We ran DFT (r2SCAN) on Li2Ni3F12 (space group P312) and found that its formation energy from the elements is -2.17 eV/atom.
When VO(AsO4) (space group P4/n) is calculated with r²SCAN+U, the formation energy from the elements is -1.82 eV/atom.
We ran DFT (r2SCAN) on Tm6FeBi2 (space group P-62m) and found that its formation energy from the elements is -0.50 eV/atom.
We ran DFT (r2SCAN) on YZrPt2 (space group Pmn2_1) and found that its formation energy from the elements is -1.26 eV/atom.
When YAuH2 (space group P-6m2) is calculated with DFT (PBE), the formation energy from the elements is -0.30 eV/atom.
When CsRb2(BF4)F2 (space group Cm) is calculated with DFT (r2SCAN), the formation energy from the elements is -3.07 eV/atom.
When NaSiB (space group P6_3/mmc) is calculated with r²SCAN+rVV10, the formation energy from the elements is -0.04 eV/atom.
We ran r²SCAN+U on AgCrF5 (space group C2/c) and found that its formation energy from the elements is -2.30 eV/atom.
When Na2NiO2 (space group Cmc21) is calculated with DFT (PBEsol), the formation energy from the elements is -1.21 eV/atom.
We ran DFT (r2SCAN) on VCoGa8 (space group Imma) and found that its formation energy from the elements is -0.16 eV/atom.
When CsMgBi (space group P4/nmm) is calculated with DFT (PBE), the formation energy from the elements is -0.49 eV/atom.
When Ba2MnFeO6 (space group P4/mmm) is calculated with DFT (r2SCAN), the formation energy from the elements is -2.33 eV/atom.
When TbIn4Te5 (space group R-3m) is calculated with r²SCAN+rVV10, the formation energy from the elements is -0.67 eV/atom.
We ran r²SCAN+rVV10 on BaGe2Te2 (space group P-3m1) and found that its formation energy from the elements is -0.58 eV/atom.
When BaCu2SnSe4 (space group Ama2) is calculated with DFT (r2SCAN), the formation energy from the elements is -0.88 eV/atom.
We ran DFT (r2SCAN) on TiVSn (space group P-3m1) (no spin) and found that its formation energy from the elements is -0.12 eV/atom.